Crystal & Space group & System & Method & Remark & Substitution energy E$_{sub}$ [eV] \\
\hline
Hg2SeTe & I-42d & Sb substituting for Te, 1 in 8 & DFT (r2SCAN) & - & 1.00 \\
PtAu3 & P-6m2 & Pd substituting for Pt, 1 in 9 & SevenNet-l3i5 (machine-learned potential) & - & -0.20 \\
Ca$_3$Pt$_8$In & R3m & Sn$_{\mathrm{In}}$, 1 in every 4 substituted & hybrid DFT (HSE06) & doubtful: it includes the strain energy of another functional's geometry & 0.49 \\
VZn$_7$ & Fm$\bar{3}$m & Mo$_{\mathrm{V}}$, 1 in every 4 substituted & AM05 & doubtful: it includes the strain energy of another functional's geometry & -0.12 \\
TiMoC$_2$ & R$\bar{3}$m & Nb$_{\mathrm{Mo}}$, 1 in every 7 substituted & rMS-RPBEl & doubtful: it includes the strain energy of another functional's geometry & -1.25 \\
spinel ZnGa$_2$O$_4$ & - & Co$_{\mathrm{Ga}}$, 1 in every 8 substituted & DFT (r2SCAN) & - & 1.86 \\
Cu3Au-type PtCu$_3$ & - & vanadium incorporated on the Pt sublattice, 1 in every 8 substituted & hybrid DFT (HSE06) & doubtful: it includes the strain energy of another functional's geometry & 0.84 \\
quartz (SiO$_2$) & P3$_2$21 & Se$_{\mathrm{Si}}$, 1 in every 9 substituted & DFT (PBEsol) & - & 7.72 \\
wurtzite-stannite MgCu$_2$SiSe$_4$ & - & Au$_{\mathrm{Si}}$, 1 in every 4 substituted & DFT (PBEsol) & - & 2.36 \\
CrIr3 & Pm-3m & Ru substituting for Cr, 1 in 8 & MACE-MPA-0 (machine-learned potential) & - & 0.88 \\
Nb2O5 & P-1 & Al substituting for Nb, 1 in 8 & DFT (r2SCAN) & - & 4.19 \\
SrGa$_2$Al & Pnma & Sn$_{\mathrm{Al}}$, 1 in every 8 substituted & MACE-MPA-0 (machine-learned potential) & - & 0.01 \\
Sr$_2$Rh$_4$CuSb$_3$ & C222 & Au$_{\mathrm{Rh}}$ (site 1 of 3), 1 in every 12 substituted & hybrid DFT (HSE06) & doubtful: it includes the strain energy of another functional's geometry & 1.32 \\
MgLa$_2$MnO$_6$ & R$\bar{3}$ & Ca$_{\mathrm{Mg}}$, 1 in every 4 substituted & SOGGA & doubtful: it includes the strain energy of another functional's geometry & 0.62 \\
VPt$_2$S$_6$ & P$\bar{3}$m1 & Cr$_{\mathrm{V}}$, 1 in every 4 substituted & MACE-MPA-0 (machine-learned potential) & doubtful: it includes the strain energy of another functional's geometry & 0.69 \\
La$_2$Pd$_3$ZnSn$_4$ & C222 & Ag$_{\mathrm{Pd}}$ (5-fold site), 1 in every 9 substituted & DFT (PBEsol) & - & 1.12 \\
HgMgSeTe & R3m & Cu$_{\mathrm{Hg}}$, 1 in every 7 substituted & DFT (r2SCAN) & - & 0.84 \\
MgScTiS$_4$ & Imma & Hf$_{\mathrm{Ti}}$, 1 in every 4 substituted & PET-OMat-S (machine-learned potential) & - & -0.75 \\
TlCuS & P4/nmm & N substituting for S, 1 in 8 & rVV10 & - & 2.41 \\
LaNbO4 & I41/a & Ga substituting for Nb, 1 in 8 & DFT (PBEsol) & - & 7.93 \\
Sc$_2$Pt$_4$AlSi$_3$ & P$\bar{4}$m2 & Ge$_{\mathrm{Si}}$ (8-fold site), 1 in every 12 substituted & PET-OMAD-S (machine-learned potential) & - & 0.51 \\
CoFe & P$\bar{6}$m2 & Al$_{\mathrm{Fe}}$, 1 in every 18 substituted & DFT (PBEsol) & doubtful: it relaxed to a cell whose proportions differ from the given one's by over 8% & -1.48 \\
YbCu$_2$ & P6$_3$/mmc & Pd$_{\mathrm{Cu}}$ (site 1 of 2), 1 in every 24 substituted & DFT (r2SCAN) & doubtful & -1.09 \\
Cu$_2$ZnSnS$_4$ & I$\bar{4}$2m & Mn$_{\mathrm{Cu}}$, 1 in every 8 substituted & DFT (PBEsol) & - & 0.42 \\